formula, system, functional, d(Co–Br) [angstrom], centre-to-ligand Co–C distance [angstrom], smallest Br–Co–C bond angle [deg], maximum bond angle θ(Br-Co-C) [deg], angle subtended at Co by two C atoms [deg]
gaseous CoBr(CO)2⁺, "quartet, cation of: bromodicarbonylcobalt", ωB97X-D3(BJ), 2.205, 2.081, 117, 118, 117